Simulation summary

Task: estimate the ensemble Monte Carlo (on r²SCAN's valleys corrected by HSE06, with an input set by hand) result for YBiO3 (P4/nmm) (bands: hse06, direction: fastest, kelvin: 300, field: 300, length: 50, alpha: 0.56) (remark: with an input chosen by hand, with imaginary phonons left out).
Answer: electron drift velocity under an applied field of 300 kV/cm 2.01 10⁷ cm/s, ensemble-averaged electron energy at a field strength of 300 kV/cm 0.182 eV, mean electron velocity over the first 50 nm of travel (E = 300 kV/cm) 1.95 10⁷ cm/s and longitudinal electron mobility (∥ E, Monte Carlo) 230 cm²/Vs